With HSE06, we obtain for monoclinic ordered ZrTa0.5Nb0.5O4F [No. 3] an a of 6.199 Å, a lattice parameter b of 4.122 Å, a cell parameter along the c axis of 7.247 Å, a volumetric mass density of 5.580 g/cc, a mean nearest-neighbor separation of 1.936 Å and a conventional-cell β of 90.06 deg.